According to PET-OMat-S (machine-learned potential), tungsten trisulphide (WS3) (space group No. 127) (remark: doubtful: it relaxed to a cell whose proportions differ from the given one's by over 8%) has a relative energy E_rel (reference: P6/mmm structure) of -189.7 meV atom⁻¹.

According to r²SCAN, tin antimonide (SnSb) (space group No. 216) (remark: doubtful) has a relative energy E_rel (reference: P6/mmm structure) of 73.14 meV atom⁻¹.

At the DFT-LDA level, HgAg2 (space group No. 187) (remark: doubtful: it includes the strain energy of another functional's geometry) shows a relative energy E_rel (reference: P6/mmm structure) of -23.50 meV atom⁻¹.

At the GGA-PBEsol level, cubic tungsten(VI) oxide (remark: doubtful: it includes the strain energy of another functional's geometry) shows a relative energy E_rel (reference: P6/mmm structure) of -0.06 meV atom⁻¹.

At the GFN1-xTB (tight binding) level, titanium (Ti) (space group No. 225) shows a relative energy E_rel (reference: P6/mmm structure) of -165.6 meV atom⁻¹.

According to GGA-PBE, face-centered cubic elemental mercury has a relative energy E_rel (reference: P6/mmm structure) of 16.62 meV atom⁻¹.